DFT results

MnRuOs₃ (Cmcm, no. 63) by r2SCAN → formation energy per atom 0.0 eV atom⁻¹
BOI (P63/m) by PBE → formation energy per atom -1.3 eV atom⁻¹
CaFe2SiO6 (C2) by r²SCAN+U → formation energy per atom -2.5 eV atom⁻¹
Ba₂Hf₂Se₅S (P2₁/m, no. 11) by r²SCAN+rVV10 → formation energy per atom -2.0 eV atom⁻¹
MgW₃N₆ (P6₃/mmc, no. 194) by r2SCAN → formation energy per atom -0.6 eV atom⁻¹
Ca3SbCl9 (Pm-3m) by r²SCAN+rVV10 → formation energy per atom -2.1 eV atom⁻¹
NaLiGeF₆ (P312, no. 149) by r²SCANh → formation energy per atom -3.0 eV atom⁻¹
GaTeBr (P-3m1) by r²SCAN+rVV10 → formation energy per atom -0.6 eV atom⁻¹
Hg2BrCl (P213) by r²SCAN+rVV10 → formation energy per atom -0.5 eV atom⁻¹
EuAlSi (P-6m2, no. 187) by r2SCAN → formation energy per atom -0.6 eV atom⁻¹
AlCrO₃(AsO₄) (P1, no. 1) by r²SCAN+U → formation energy per atom -1.9 eV atom⁻¹
Mn₂TaN₄ (Fd-3m, no. 227) by r2SCAN → formation energy per atom -0.7 eV atom⁻¹
CaYNi4Si4 (P4/mmm) by r2SCAN → formation energy per atom -0.8 eV atom⁻¹
PdF₂ (palladium(II) fluoride) (Pbca, no. 61) by HSE06 → formation energy per atom -1.4 eV atom⁻¹ [observed: PdF2 (phase not stated): formation enthalpy = -468.6 kJ/mol, or -1.619 eV/atom (298.15 K)]
LaYS₃ (lanthanum yttrium sulfide) (Pnma, no. 62) by r²SCANh → formation energy per atom -2.5 eV atom⁻¹
Sr₂CuRuO₆ (R-3, no. 148) by r2SCAN → formation energy per atom -1.9 eV atom⁻¹
Tl₃Au₄Te₃ (P2₁/m, no. 11) by PBEsol → formation energy per atom -0.1 eV atom⁻¹
Lu₂MgTiO₆ (P2₁/c, no. 14) by r²SCANh → formation energy per atom -3.6 eV atom⁻¹
LaTaO4 (Cmcm) by PBE → formation energy per atom -3.2 eV atom⁻¹
AgHgSCl (P2/m, no. 10) by r²SCAN+rVV10 → formation energy per atom -0.5 eV atom⁻¹
SrZnOS (strontium zinc oxysulfide) (P6₃mc, no. 186) by r2SCAN → formation energy per atom -2.1 eV atom⁻¹
Fe4N3 (P-43m) by r2SCAN → formation energy per atom 0.1 eV atom⁻¹
Fe₂RhSi (R-3m, no. 166) by r2SCAN → formation energy per atom -0.4 eV atom⁻¹
Li₅Mg₂Cd₃P₅ (I-4m2, no. 119) by r2SCAN → formation energy per atom -0.7 eV atom⁻¹
Tl₄Mg₂FeCl₁₁ (Amm2, no. 38) by r²SCAN+U+rVV10 → formation energy per atom -1.4 eV atom⁻¹
MgSO₄ (magnesium sulfate) (I-4, no. 82) by PBE → formation energy per atom -1.9 eV atom⁻¹ [observed: MgSO4 (orthorhombic): formation enthalpy = -1278.2 kJ/mol (298 K)]
Ta₃CP (P6₃mc, no. 186) by r2SCAN → formation energy per atom -0.7 eV atom⁻¹
Mg₂VMoO₆ (R3, no. 146) by r2SCAN → formation energy per atom -2.6 eV atom⁻¹
Li₂ZnB₂ (R-3m, no. 166) by r2SCAN → formation energy per atom -0.1 eV atom⁻¹
W2TeSeI2 (Imm2) by r2SCAN → formation energy per atom -0.2 eV atom⁻¹
NaNi₂GeO₆ (C2/m, no. 12) by r²SCAN+rVV10 → formation energy per atom -1.4 eV atom⁻¹
Ra2BaPoO6 (Fm-3m) by r2SCAN → formation energy per atom -2.2 eV atom⁻¹